DFT results

transition-state theory on r²SCAN+rVV10 (no better than guessing on published processes) run on bare W(110) versus amorphous Si3N4 with 4.3 NH2 and 4.3 NH per nm², initial uptake of WOCl4 with no inhibitor, precursor at 10 Pa (remark: this method missed its lab check on sticking probabilities; first steps on ideal surfaces, not a film's selectivity; one patch of a glass that a learned potential made; the slab has a lower form; this approach missed its lab check on selectivity; uptake on W(110) may be too high) finished: log10 of the W(110)/Si3N4 uptake rate ratio at 250 °C = 0.0, log10 of the W(110)/Si3N4 uptake rate ratio at 400 °C = 0.0, log10 of the W(110)/Si3N4 uptake rate ratio at 550 °C = 0.1